{"formula": "Sr2Zn(SeO3)3", "sg": "#2", "xc": "r²SCAN", "mean net atomic charge of Sr from Bader analysis [e]": 1.70, "mean net atomic charge of Zn from Bader analysis [e]": 1.41, "mean net atomic charge of Se from Bader analysis [e]": 2.02, "mean net atomic charge of O from Bader analysis [e]": -1.21}
{"formula": "MoIr2Pt", "sg": "#40", "xc": "r²SCAN", "mean net atomic charge of Mo from Bader analysis [e]": 1.22, "mean net atomic charge of Ir from Bader analysis [e]": -0.37, "mean net atomic charge of Pt from Bader analysis [e]": -0.49}
{"formula": "La8SbAs3Te4", "sg": "#166", "xc": "r2SCAN+rVV10", "mean net atomic charge of La from Bader analysis [e]": 1.58, "mean net atomic charge of Sb from Bader analysis [e]": -1.70, "mean net atomic charge of As from Bader analysis [e]": -1.82, "mean net atomic charge of Te from Bader analysis [e]": -1.37}
{"formula": "Hf2ZrFe3", "sg": "#123", "xc": "r²SCAN", "mean net atomic charge of Hf from Bader analysis [e]": 1.26, "mean net atomic charge of Zr from Bader analysis [e]": 1.26, "mean net atomic charge of Fe from Bader analysis [e]": -1.26}
{"formula": "TaNbPdPt", "sg": "#99", "xc": "r²SCAN", "mean net atomic charge of Ta from Bader analysis [e]": 1.01, "mean net atomic charge of Nb from Bader analysis [e]": 0.91, "mean net atomic charge of Pd from Bader analysis [e]": -0.73, "mean net atomic charge of Pt from Bader analysis [e]": -1.19}
{"formula": "Mn4GaSnC2", "sg": "#187", "xc": "r²SCAN", "mean net atomic charge of Mn from Bader analysis [e]": 0.86, "mean net atomic charge of Ga from Bader analysis [e]": -0.30, "mean net atomic charge of Sn from Bader analysis [e]": -0.33, "mean net atomic charge of C from Bader analysis [e]": -1.41}
{"formula": "CrGeON", "sg": "#26", "xc": "r²SCAN", "mean net atomic charge of Cr from Bader analysis [e]": 0.68, "mean net atomic charge of Ge from Bader analysis [e]": 2.29, "mean net atomic charge of O from Bader analysis [e]": -1.31, "mean net atomic charge of N from Bader analysis [e]": -1.67}
{"formula": "Sc5Ir4Al", "sg": "#123", "xc": "r²SCAN", "mean net atomic charge of Sc from Bader analysis [e]": 1.59, "mean net atomic charge of Ir from Bader analysis [e]": -1.75, "mean net atomic charge of Al from Bader analysis [e]": -0.92}
{"formula": "CuSnSeF", "sg": "#129", "xc": "r²SCAN", "mean net atomic charge of Cu from Bader analysis [e]": 0.37, "mean net atomic charge of Sn from Bader analysis [e]": 1.35, "mean net atomic charge of Se from Bader analysis [e]": -0.90, "mean net atomic charge of F from Bader analysis [e]": -0.83}
{"formula": "K2SrPuF8", "sg": "#119", "xc": "r2SCAN+U", "mean net atomic charge of K from Bader analysis [e]": 0.89, "mean net atomic charge of Sr from Bader analysis [e]": 1.74, "mean net atomic charge of Pu from Bader analysis [e]": 2.79, "mean net atomic charge of F from Bader analysis [e]": -0.79}
{"formula": "Cu2Mg3Si4O14", "sg": "#15", "xc": "r²SCAN", "mean net atomic charge of Cu from Bader analysis [e]": 1.37, "mean net atomic charge of Mg from Bader analysis [e]": 1.78, "mean net atomic charge of Si from Bader analysis [e]": 3.33, "mean net atomic charge of O from Bader analysis [e]": -1.53}
{"formula": "Ho4Sb3", "sg": "#220", "xc": "r2SCAN+rVV10", "mean net atomic charge of Ho from Bader analysis [e]": 1.39, "mean net atomic charge of Sb from Bader analysis [e]": -1.86}
{"formula": "Ba3BiO", "sg": "Pm-3m", "xc": "r2SCAN+rVV10", "mean net atomic charge of Ba from Bader analysis [e]": 1.14, "mean net atomic charge of Bi from Bader analysis [e]": -1.92, "mean net atomic charge of O from Bader analysis [e]": -1.50}
{"formula": "Zr2Rh4Ir2B", "sg": "#139", "xc": "r²SCAN", "mean net atomic charge of Zr from Bader analysis [e]": 1.84, "mean net atomic charge of Rh from Bader analysis [e]": -0.52, "mean net atomic charge of Ir from Bader analysis [e]": -0.90, "mean net atomic charge of B from Bader analysis [e]": 0.20}
{"formula": "LaZn3N3", "sg": "P63/mmc", "xc": "r²SCAN", "mean net atomic charge of La from Bader analysis [e]": 1.78, "mean net atomic charge of Zn from Bader analysis [e]": 1.00, "mean net atomic charge of N from Bader analysis [e]": -1.60}
{"formula": "La6Rh3Zn", "sg": "#11", "xc": "r²SCAN", "mean net atomic charge of La from Bader analysis [e]": 1.16, "mean net atomic charge of Rh from Bader analysis [e]": -1.86, "mean net atomic charge of Zn from Bader analysis [e]": -1.37}